* KNaI2O6 [Pc], element: K: a learned potential, harmonic, on a structure that the potential relaxed and DFT didn't frequency of the softest zone-centre optic mode with a machine-learning interatomic potential (negative when imaginary) 7 cm⁻¹, ω_max(Γ) (MLIP, no LO-TO splitting) 826 cm⁻¹, MLIP-predicted frequency of the softest cell-doubling mode (negative for an unstable mode) -10 cm⁻¹, maximum phonon frequency (machine-learning potential) 853 cm⁻¹
* KNaAl2Se4 [I422], element: Na: a learned potential, harmonic, on a structure that the potential relaxed and DFT didn't frequency of the softest zone-centre optic mode with a machine-learning interatomic potential (negative when imaginary) 41 cm⁻¹, ω_max(Γ) (MLIP, no LO-TO splitting) 418 cm⁻¹, MLIP-predicted frequency of the softest cell-doubling mode (negative for an unstable mode) 35 cm⁻¹, largest imaginary phonon frequency from a machine-learning potential (given as negative, 0 if none) 0 cm⁻¹, maximum phonon frequency (machine-learning potential) 443 cm⁻¹, ⟨ωph⟩ (ML potential) 175 cm⁻¹